Computed values

Within isotropic Eliashberg theory in PBEsol, rhombohedral LaY in #166 is found to have a superconducting temperature by isotropic Eliashberg theory of 3.0 K. In experiments on LaY (phase not stated), the superconducting temperature is 1.7 K.
monoclinic Y₂C₂HBr in #8 was studied in isotropic Eliashberg theory in r2SCAN, where its superconducting temperature by isotropic Eliashberg theory equals 10.2 K.
Within isotropic Eliashberg theory in PBEsol, tetragonal TiPd₂Pt in #139 is found to have a superconducting temperature by isotropic Eliashberg theory of 0.0 K.
Within isotropic Eliashberg theory in PBEsol, trigonal Ba₂Cu₂Ga in #164 is found to have a superconducting temperature by isotropic Eliashberg theory of 2.0 K.